Simulation summary

CH3C(C)C(C)CH3* → CH3C(C)CCH3* + C* on Ru(0001) by r2SCAN+rVV10//rev-vdW-DF2 (remark: not checked against measurements) -> ΔE_r (each adsorbed species calculated separately) 0.19 eV
gas-phase dissociative attachment (e + GeF3(OH) → OH⁻ + GeF3) by PBE0-D3(BJ)//ωB97X-D3(BJ) (remark: not checked against measurements) -> thermodynamic energy threshold E_thr at 0 K 2.66 eV
c-BP, Cr_i, electrically neutral by DFT (PBEsol) (remark: from a small supercell, whose images affect the defect strongly) -> interatomic separation r(Cr-B) for the 4 B atoms closest to Cr 2.03 Å, Cr–B stretching force constant for the 4 nearest B neighbors 6.4 eV/Å², interatomic separation r(Cr-P) for the 6 P atoms closest to Cr 2.34 Å, Cr–P stretching force constant for the 6 nearest P neighbors 7.1 eV/Å²
CH2C(O)CHC(CH)O* + O* → CH2C(O)CHC(C)O* + OH* on Mo(321) by RPBE//rev-vdW-DF2 (remark: not checked against measurements) -> ΔE_r (each adsorbed species calculated separately) 0.00 eV
gaseous Te(tBu), name: (tert-butyl)tellurium by ωB97X-D3(BJ) -> ZPE 3.307 eV
amorphous mixed oxide of indium, gallium and zinc in the atomic proportions 2:2:1, O atom (bonded to 2 Ga and 1 Zn; 3.20 Å from the defect) at interstitial H (charge +1; as a hydroxyl; nearest metals Ga at 2.3 Å, Ga at 2.5 Å, Zn at 2.6 Å, In at 2.7 Å and Zn at 3.2 Å) by LAK on r2SCAN geometries (remark: such values missed their lab check; a learned potential made the glass) -> ¹⁷O quadrupolar coupling constant C_Q 4.58 MHz
am-Al2O3 with a surface OH concentration of 7.2 per nm², Cl atom (no bond to the surface; accepting 2 H bonds from O) of reacted Si(nPr)Cl3 (split into C3H7Cl2Si (on O) and Cl (with no bond to the surface)), adsorbed at a surface density of 0.90 × 10¹⁴ per cm² by r2SCAN+rVV10 (remark: one small patch, and a learned potential made the glass; the surface is metastable, as it has a lower form; other products may be lower) -> minimum H···A hydrogen-bond distance with this atom as acceptor A and O as donor 1.80 Å, height relative to the topmost heavy atom of the surface before adsorption 0.4 Å
reaction TaS⁻(g) → Ta(g) + S⁻(g) by ωB97M-V//ωB97X-D3(BJ) (remark: not checked against measurements; unsure, as CCSD(T) disagrees; includes a large, rough spin-orbit shift; spin-contaminated; an atom's spin-orbit lowering may be too small) -> 0 K dissociation energy 4.26 eV
cleavage of the Si–O bond in the Al silicate model cluster Si(OH)3-OAl(OH)2(H2O) by aqueous HF2⁻, 3 extra explicit H2O, [etchant] = 1 M, associative pathway by r2SCAN-D4/SMD//B3LYP-D4 (remark: this method missed its lab check; includes the metal's uptake of water; the metal may hold too few waters; forms with a further bridge, which can be much lower, were left out) -> ΔG_PC relative to isolated reactants (T = 25 °C) -27.6 kJ/mol
Si–H bond-breaking reaction of Si(GeH3)3–H, a cluster model for SiGe, with HF2⁻(aq), 3 extra explicit H2O, [etchant] = 1 M, associative pathway by PBE0-D3(BJ)/SMD//B3LYP-D4 (remark: this method missed its lab check) -> ΔG‡ at 25 °C (maximum rise in G from the reactants or any prior minimum) 93.7 kJ/mol, base-10 logarithm of the per-bond Eyring rate in s⁻¹ at 25 °C and an etchant concentration of 1 mol L⁻¹ -3.6
bixbyite-structure In2O3(111) fluorinated to 3.4 F per nm², reaction InI* + F* + SiI4(g) → InI2* + SiFI3(g) at a top In atom (originally bonded to 3 O and 3 F), 1.78 nm^2 surface supercell by r2SCAN+rVV10 (remark: not checked against measurements; a state may be metastable) -> energy of reaction for ligand uptake -0.94 eV
Mo(CO)5/t-MoSi2(112) (Si-terminated) by optB88-vdW//rev-vdW-DF2 (remark: the same calculation in rev-vdW-DF2 missed its lab check) -> formation energy relative to Mo(s), CH4(g), H2O(g) and H2(g) 7.75 eV
alpha-SnO (space group P4/nmm), F_i by HSE06 hybrid DFT -> shortest F–Sn bond length, q = +1 1.94 Å, shortest F–Sn bond length, q = -1 2.40 Å
SrNi3Ge2 (space group P63/mmc) by r2SCAN + Boltzmann transport (remark: this method missed its lab check) -> ρ_ph along the a axis at 373 K 11.0 μΩ cm, electron-phonon resistivity at 373 K along [001] 272 μΩ cm, direction-averaged phonon-limited resistivity at 373 K 16.1 μΩ cm
gaseous MoF5(NHMe), name: pentafluoro(methylamido)molybdenum by r2SCAN-D4//ωB97X-D3(BJ) (remark: not checked against measurements) -> vertical IP 10.53 eV, EA (vertical) 2.26 eV, AEA 3.02 eV, anion VDE 3.30 eV
zinc-blende GaAs (space group F-43m), (V_Ga–V_As) defect complex, charge -1, spin 1/2, about Cs symmetry, nucleus: As with 4 Ga at 2.44 to 2.49 Å, 2.47 Å from the atom with the most spin, mean of 2 alike by DD-PBE0 on HSE06 geometries (remark: this charge is never the stable one) -> local spin population from Voronoi analysis 0.040 electrons
amorphous WO3 slab with a surface OH density of 4.1 per nm², modeling the native oxide on tungsten, reaction O-[C5H13O2Si]* + Hf(NMe2)4 → O-Hf(NMe2)3* + [C5H13O2Si]NMe2 (Hf(NMe2)4 = tetrakis(dimethylamido)hafnium) at a full inhibitor layer of trimethoxy(propyl)silane (bound by Si(nPr)(OMe)3 + H* → SiC5H13O2* + CH4O; 2.0 per nm²), less one molecule per cell,, simulation cell cross-section 1.46 nm² by HSE06-D3(BJ)//r2SCAN+rVV10 (remark: not checked against measurements; from a constrained structure, not a true saddle; one patch of a glass that a learned potential made) -> ΔE_TS (vs. separated reactants) 0.40 eV, surface reaction barrier starting from the adsorbed state 1.53 eV
e + SbO → Sb+ + O- + e (ion-pair production, gas phase) by ωB97M-V//ωB97X-D3(BJ) (remark: not checked against measurements; an atom's spin-orbit lowering may be too small) -> thermodynamic energy threshold E_thr at 0 K 11.21 eV
aqueous cleavage of the Si-O bond of Si(OSiH3)2(OH)-OSiH3 (a cluster model of SiO2) by water (helped by NH4⁺), 3 extra explicit H2O, [etchant] = 1 M, associative pathway by ωB97M-V/SMD//B3LYP-D4 (remark: this method missed its lab check) -> electronic energy of the post-reaction complex with respect to the separated reactants -37.5 kJ/mol
m-HfO2, (O_i–O_i) defect complex, charge +1, spin 1/2, about C1 symmetry, nucleus: O with 1 O at 1.37 Å and 3 Hf at 2.21 to 2.82 Å, part of the defect and with the most spin by HSE06 hybrid DFT -> ¹⁷O hyperfine coupling (A_xx + A_yy + A_zz)/3 -46.9 MHz, uniaxial hyperfine constant b of the oxygen-17 nucleus (A∥ = a + 2b) -106 MHz, local spin population from Voronoi analysis 0.570 electrons, atomic s spin population ρ_s (PAW sphere) 0.009 electrons, l = 1 component of the spin population in the atom's PAW sphere 0.520 electrons
zinc-blende Si0.5Ge0.5, (V_Si–V_Ge) defect complex, an ordered alloy, charge -1, spin 1/2, about C1 symmetry, nucleus: Ge with 4 Si at 2.41 to 2.60 Å, 5.32 Å from the atom with the most spin by HSE06 hybrid DFT (remark: the ground state is unsure; sensitive to the k-mesh; rough, as it's sensitive to the k-mesh; the isotropic part lacks core polarization) -> a_iso(⁷³Ge) -19.4 MHz, uniaxial part (A∥ − A_iso)/2 of the Ge-73 hyperfine tensor -1.47 MHz
MoO2(NH)Br_ads → MoO2Br_ads + NH_ads on Mo2N(001) (β phase, Mo/N surface termination) by RPBE//rev-vdW-DF2 (remark: the program warned about an electronic state) -> forward barrier E_a,fwd, referenced to the adsorbed reactant 1.06 eV
β-Si3N4 (space group P63/m), B on Si's site next to a vacancy of N, charge +2, Cs symmetry by HSE06 at r2SCAN's lattice -> average B–N bond length over 3 bonds to the defect B 1.487 Å
gas-phase dissociative ionization e⁻ + Sn(tBu)(NMe2) → Sn(tBu)⁺ + NMe2 + 2 e⁻ by ωB97M-V//ωB97X-D3(BJ) (remark: not checked against measurements) -> thermodynamic energy threshold E_thr at 0 K 9.10 eV
polar orthorhombic HfO2 (space group Pca2_1) with 6.25% of the cations replaced by Mg and 12.5% by Ta, zero pressure, one Hf26Ta4Mg2O64 SQS by r2SCAN+rVV10 (remark: not checked against measurements) -> computed energy gap (counting any defect levels) 3.93 eV
gaseous GeCl2(OH), name: dichloro(hydroxo)germanium by B2GP-PLYP-D3(BJ)//ωB97X-D3(BJ) (remark: not checked against measurements) -> vertical IP 9.39 eV, adiabatic ionization energy 8.21 eV, EA (vertical) 2.44 eV, AEA 3.49 eV, anion VDE 4.35 eV
Cu2O(100) with bridging OH at an areal density of 5.6/nm², standing in for copper's native oxide, tetrakis(dimethylamido)hafnium adsorbed on a full inhibitor layer of aniline (bound by aniline + OH* → C6H6N* + H2O; 4.2 per nm²), less one molecule per cell,, simulation cell cross-section 1.43 nm² by rev-vdW-DF2//r2SCAN+rVV10 (remark: not checked against measurements) -> energy of molecular adsorption, with negative values meaning bound -0.77 eV
single Mo adatom on Cu(100) with Zn in a quarter of its top layer by transition-state theory on PBEsol with r2SCAN+rVV10's prefactor (remark: not checked against measurements; the added element's arrangement is assumed; the prefactor is assumed, and may be tenfold off) -> single-path rate of place exchange between adatom and surface atom at 25 °C 450 s⁻¹, single-path rate of place exchange between adatom and surface atom at 100 °C 41000 s⁻¹, single-path rate of place exchange between adatom and surface atom at 250 °C 7.1e+06 s⁻¹, single-path rate of place exchange between adatom and surface atom at 400 °C 1.2e+08 s⁻¹
gas-phase reaction TiH(NEtMe)3 → Ti(NEtMe)2 + HNEtMe by PBE0-D3(BJ) (remark: not checked against measurements) -> ΔH(298 K) of reaction 224.9 kJ/mol, reaction entropy at 298 K and 1 bar 208 J/(mol K)
Ruddlesden-Popper-type Sr5Ti4O13, (001) film clamped to the lattice of SrVO3, space group Ccce, the ideal Ruddlesden-Popper cell's axes a ≤ b by DFT-LDA (remark: the same calculation in PBEsol on the r2SCAN+rVV10 structure missed its lab check) -> high-frequency dielectric constant along a 5.93, ε^∞_bb 5.93, c-axis electronic dielectric constant 5.63
oxygen vacancy (V_O) in a-InGaZnO4, S5 (168-atom structural model) by DD-PBE0 + transition-state theory with r2SCAN prefactors (remark: a learned potential made the glass; not checked against measurements; corrected for the glass's own relaxation) -> log10 D (cm²/s) at 100 °C, q = +2 -17.6, log10 D (cm²/s) at 200 °C, q = +2 -14.2, log10 D (cm²/s) at 300 °C, q = +2 -12.0, log10 D (cm²/s) at 400 °C, q = +2 -10.4
a-Si:H (10% H, H12Si108 cell), one CH4 molecule, min.-energy site, 1 cell, d(center–nearest atom) = 2.51 Å in pristine glass, min. contact d(H···H) = 2.25 Å by r2SCAN on r2SCAN+rVV10 geometries (remark: not checked against measurements; a learned potential made the glass) -> E(host + dissolved gas) − E(host) − E(free gas) 0.12 eV